Q: What does DFT (PBE) give for La$_{2}$Rh$_{3}$Cd (space group #164)?
A: The volume is 21 Å^3/atom.